{"formula": "Ru(0001) (clean surface)", "case": "reaction Hf(NMe2)4 → C8H23HfN4* + H* (by C-H scission; Hf(NMe2)4 = tetrakis(dimethylamido)hafnium) at a full inhibitor layer of methoxytrimethylsilane (bound by SiMe3(OMe) → SiC4H11O* + ½ H2; 2.5 per nm²), 1.57 nm² surface unit cell, gas-phase pressure of 10 Pa", "xc": "transition-state theory on r²SCAN+rVV10", "remark": "not checked against measurements; assumes that the H is carried off; with estimated vibrations", "log10 of the site-normalized net reaction rate in s⁻¹ at 150 °C, with competing channels neglected": -7.3, "log10 of the site-normalized net reaction rate in s⁻¹ at 250 °C, with competing channels neglected": -7.2, "log10 of the site-normalized net reaction rate in s⁻¹ at 350 °C, with competing channels neglected": -7.1}
{"formula": "amorphous SiO₂ surface with an OH density of 4.1 nm⁻²", "case": "reaction O-H* + HfI4 → O-HfI3* + HI at a full inhibitor layer of acetic acid (bound by AcOH + OH* → C2H3O2* + H2O; 3.4 per nm²), less one molecule per cell,, 1.45 nm² surface unit cell, gas-phase pressure of 10 Pa", "xc": "transition-state theory on ωB97M-V//r²SCAN+rVV10", "remark": "not checked against measurements; an unconfirmed saddle; one patch of a glass that a learned potential made; the separated products may be too high; the slab has a lower form; with estimated vibrations", "log10 of the site-normalized net reaction rate in s⁻¹ at 150 °C, with competing channels neglected": 3.8, "log10 of the site-normalized net reaction rate in s⁻¹ at 250 °C, with competing channels neglected": 3.9, "log10 of the site-normalized net reaction rate in s⁻¹ at 350 °C, with competing channels neglected": 3.9}